Formula & Space group & Case & Theory & Remark & Calculated electronic band gap [eV] & measured \\
\hline
monoclinic Bi4Mg4YbBa & C2/m, No. 12 & - & DFT-PBEsol & 4f levels left out & 0.34 & - \\
monoclinic Nb6AsP5 & C2, No. 5 & +3% [100] uniaxial strain & DFT-PBE & - & 0.00 & - \\
monoclinic ordered Ta0.25Nb0.75Se2 & P2/m, No. 10 & +1.5% (100) biaxial strain, out-of-plane dimension fixed & DFT-PBEsol & - & 0.00 & - \\
BiSbSe2Te & - & two-dimensional crystal, isotropic in-plane strain of +3% & PW91 & - & 0.68 & - \\
tetragonal ZrPbO2Se & P4/mmm, No. 123 & at 6 GPa & PBE0 & - & 2.07 & - \\
rhombohedral HfMnO3 & R3c, No. 161 & (0001)-plane biaxial strain: +1.5% & DFT-PBE & - & 2.11 & - \\
RuGe2 & Cmce & - & BLYP & - & 0.00 & - \\
hexagonal barium sulphide (BaS) & P6_3/mmc, No. 194 & - & HSE06@PBE & - & 3.30 & BaS (rock salt, Fm-3m): band gap 3.8 eV \\